Computed values

Zr2PdNi3In2 (space group P-4m2)
functional: optB88-vdW
average DOS within approximately ±0.4 eV of the Fermi level: 0.709 states/eV per atom